1. YNi₄In (F-43m): MGGAC DOS within ~0.4 eV of EF 0.719 states/eV per atom
2. Zr₂Si (I4/mcm), Na_Si defect, 12.5% Na: HISS DOS within ~0.4 eV of EF 0.384 states/eV per atom
3. Hf2RuZn (P4/mmm), neutral Zn-on-Ru antisite, 32-atom cell: GAM DOS within ~0.4 eV of EF 0.436 states/eV per atom
4. La₈AsSe₄S₃ (R-3m): r2SCAN+D3(BJ) DOS within ~0.4 eV of EF 0.493 states/eV per atom
5. Hf₂RhAu₃ (P4mm), neutral v_Rh defect, 24-atom cell: v2-sregTM DOS within ~0.4 eV of EF 0.429 states/eV per atom
6. NbPtSi (Pnma), Cu substituting for Pt, 1 in 8: HSE06 DOS within ~0.4 eV of EF 0.373 states/eV per atom
7. CaCuAl (Pnma): HSE06 DOS within ~0.4 eV of EF 0.301 states/eV per atom
8. RuPdZnGa (F-43m), neutral Zn_Ga defect, 32-atom cell: GGA-PBEsol DOS within ~0.4 eV of EF 0.408 states/eV per atom
9. TlMnVBr₆ (P312), neutral vanadium self-interstitial, 27-atom cell: HSE06 DOS within ~0.4 eV of EF 0.118 states/eV per atom, spin polarization P close to the Fermi level 100 %, net spin magnetic moment per cell 26 Bohr magnetons, largest local spin magnetic moment μ_spin 4.640 Bohr magnetons
10. MnFeGe (P31m), Al_Ge defect (next to 6 Fe and 3 Mn), 1 in 9: HSE06 (remark: doubtful: it relaxed to a cell whose proportions differ from the given one's by over 8%) DOS within ~0.4 eV of EF 0.335 states/eV per atom, spin polarization P close to the Fermi level -8.69 %, net spin magnetic moment per cell 57.6 Bohr magnetons, largest local spin magnetic moment μ_spin 4.030 Bohr magnetons
11. SrRh₂B₂N (I4/mmm), Ca_Sr defect, 1 in 5: v2-sregTM DOS within ~0.4 eV of EF 0.282 states/eV per atom
12. half-Heusler YbPtSb, neutral Pt_Yb defect, 24-atom cell: GGA-PBEsol DOS within ~0.4 eV of EF 4.996 states/eV per atom
13. ScTiAl₆ (P4/mmm): LDA DOS within ~0.4 eV of EF 0.430 states/eV per atom
14. C15 TaCo₂ (Fd-3m), Al_Co defect, 1 in 16: HSE06 (remark: doubtful: the run may have ended in a false, metastable or unconverged electronic or spin state) DOS within ~0.4 eV of EF 0.522 states/eV per atom, spin polarization P close to the Fermi level 13.11 %, net spin magnetic moment per cell 33.28 Bohr magnetons, largest local spin magnetic moment μ_spin 2.209 Bohr magnetons
15. Nb5Co5RuPt (Imm2): r²SCAN DOS within ~0.4 eV of EF 0.697 states/eV per atom, spin polarization P close to the Fermi level 24.03 %, largest local spin magnetic moment μ_spin 1.579 Bohr magnetons
16. Ba₂Pt₂Au₂BiAsSb₂ (Pm): rSCAN DOS within ~0.4 eV of EF 0.330 states/eV per atom
17. RuNi3Al4 (Cmmm), Cu substituting for Ru, 1 in 4: HSE06 DOS within ~0.4 eV of EF 0.306 states/eV per atom
18. ZrTiZnGa (F222): GGA-PBEsol DOS within ~0.4 eV of EF 0.764 states/eV per atom
19. pyrochlore La₂Ir₂O₇, Cl_O defect (next to 4 La), 1 in 28: r²SCAN DOS within ~0.4 eV of EF 0.401 states/eV per atom
20. cubic Nb₃Sn, Sb_Nb defect, 1 in 24: OFR2 DOS within ~0.4 eV of EF 0.924 states/eV per atom
21. Ir₃Rh₁₅Al₁₆Ga₂ (P1), middle pair: r²SCAN DOS within ~0.4 eV of EF 0.331 states/eV per atom, pair interaction energy E_int (negative values indicate attraction) -0.038 eV
22. SnSi3CGe3 (R3m): r²SCAN DOS within ~0.4 eV of EF 0.034 states/eV per atom
23. HfBi2Sb (Cmc21): SCAN DOS within ~0.4 eV of EF 0.480 states/eV per atom
24. MgTi₂Pd₄Zn (R-3m): LDA DOS within ~0.4 eV of EF 0.849 states/eV per atom
25. Ti3CuGa3 (C2/m): GGA-PBEsol DOS within ~0.4 eV of EF 0.728 states/eV per atom, polycrystalline shear modulus in the Voigt-Reuss-Hill approximation 65.84 GPa, Hill-averaged Young's modulus 169.1 GPa, Poisson's ratio (Hill) 0.284, longitudinal sound velocity vl (polycrystalline) 5.769 km s⁻¹, transverse sound velocity vt of the polycrystalline aggregate 3.167 km s⁻¹
26. Hf₄C₂AsTe (P-6m2), Zr_Hf defect (site 1 of 2), 1 in 16: GGA-PBEsol DOS within ~0.4 eV of EF 0.332 states/eV per atom
27. VNi6Si (P4/mmm), neutral Ni-on-Si antisite, 32-atom cell: r2SCAN+rVV10 DOS within ~0.4 eV of EF 0.781 states/eV per atom, spin polarization P close to the Fermi level -9.96 %, net spin magnetic moment per cell 1.104 Bohr magnetons, largest local spin magnetic moment μ_spin 0.735 Bohr magnetons
28. PtAg2Hg2Cu3 (Pmmm): LDA DOS within ~0.4 eV of EF 0.307 states/eV per atom
29. Nb₂WMoSe₈ (P3m1), neutral v_Nb defect (site 2 of 2), 36-atom cell: rev-vdW-DF2 DOS within ~0.4 eV of EF 0.382 states/eV per atom
30. MoPt2-type WPt₂, Be_Pt defect, 1 in 18: GGA-PBEsol DOS within ~0.4 eV of EF 0.515 states/eV per atom
31. ZrCu₂Ga (P6₃/mmc): HSE06 DOS within ~0.4 eV of EF 0.316 states/eV per atom
32. ZrPdGe (P2₁/m), neutral Pd_Zr defect (next to 5 Ge, 6 Pd and 4 Zr), 36-atom cell: HSEsol DOS within ~0.4 eV of EF 0.276 states/eV per atom